{"compound": "GaAs (gallium(III) arsenide)", "system": "N_As–S_As pair, Cs geometry, charge q = +1", "method": "HSE06 at r2SCAN's lattice", "remark": "the cell may be too small", "average N–Ga bond length (4 bonds of the defect N, 64-site supercell, single k-point) [angstrom]": 2.076, "average S–Ga bond length (3 bonds of the defect S, 64-site supercell, single k-point) [angstrom]": 2.477}